Simulation summary

low-density amorphous structure of InGaZnO4 at 5.24 grams per cubic centimetre, O atom (bonded to 2 In and 1 Ga; to 2 In, 1 Ga and 1 Zn without the defect; 3.48 Å from the defect) at an O vacancy (charge 0; the missing O was bonded to 1 Ga and 2 Zn; nearest metals Zn at 1.4 Å, Zn at 1.6 Å, Ga at 1.6 Å, Zn at 3.5 Å and Ga at 3.6 Å)
functional: HSE06 on r2SCAN geometries
remark: such values missed their lab check; a learned potential made the glass
electric quadrupole coupling constant C_Q of the O-17 nucleus: 3.38 MHz